Calculated properties

At the DFT-r2SCAN level, nitrogen interstitial migration in tungsten (W) (space group Im-3m) (at the top of the highest barrier on the 3D diffusion pathway, 4 W neighboring N) shows a minimum N-W distance of 1.95 Å, a shortest distance from N to any W site of the undistorted host lattice of 1.77 Å and a jump length λ of the nitrogen atom of 1.59 Å.